bare Ta(110) facet, reaction WCl4* → WCl3* + Cl* (further dissociation; following WCl5 → WCl4* + Cl*; the grafted W is bonded to four Ta of the surface), surface cell area 1.23 nm² by r2SCAN+rVV10 (remark: the starting surface has a lower form) -> R(W-Cl) in the transition-state geometry, bond broken 2.56 Å, lower bound on the size of the imaginary frequency along the reaction coordinate at the TS 30 1/cm